Ge₃Sn₃N₈ [C2] by DFT-PBEsol → formation energy 0.09 eV/atom
CdZn₃Cl₈ [R3̄m] by r2SCAN+D3(BJ) → formation energy -1.36 eV/atom